vdW-DF-cx run on Sn2Ge2SSe3 (space group R3m) (remark: doubtful: it includes the strain energy of another functional's geometry) finished: heat of formation = -0.39 eV/atom
PBEsol run on LiFeBr4 (space group #82) finished: largest local magnetic moment (spin contribution) = 3.662 μB